With PBE, we obtain for hafnium monoboride (HfB) (Pbam) a computed energy gap of 0.00 eV. In experiments on HfB (phase not stated), the band gap is 0 eV (a metal, no gap).
Calculations on AgCdP7 (P321) with HSE06 yield a computed energy gap of 2.05 eV.
Calculations on TaNSe (P213) with r2SCANh yield a computed energy gap of 2.08 eV.
Calculations on K2NaAlF6 (Fm-3m) with HSE06 yield a computed energy gap of 9.65 eV.